Calculated properties

A15 Ta3Sb / vdW-DF-cx / average DOS within approximately ±0.4 eV of the Fermi level: 0.515 states/eV per atom
Ga2InPSb2 [I-4m2] / PET-OMat-S (machine-learned potential) / V/N: 28.8 Å³/atom
TaSi3C4 [P3m1] / DFT (PBEsol) / bulk modulus K: 215 GPa
MoTiC [I4_1md] / DFT (PBEsol) / V/N: 12.6 Å³/atom